Simulation summary

rock-salt MgSe (space group Fm-3m), Mn substituting for Mg, 1 in 27; DD-r2SCANH (remark: doubtful: the step to a band edge, which was taken from another method's bands, may not hold here); calculated max. energy gap near E_F 3.632 eV; calculated occupied-unoccupied gap 3.632 eV [measured: undoped MgSe (zinc blende, F-43m): band gap 4.05 eV (300 K)]
ordered GaSe0.5S0.5, As-on-S substitution (As_S) in a sheet, site fraction 1/8; PBEsol+D3; ionization potential 5.53 eV
Al3Mn4, (001)-oriented film, t_film ≈ 10 Å, surface ∥ parent {100}_cubic, outermost Al → Ga; GGA-PBEsol; work function φ 4.04 eV
SrBeF4 (space group P21/c); HSEsol; calculated max. energy gap near E_F 9.745 eV; calculated occupied-unoccupied gap 9.745 eV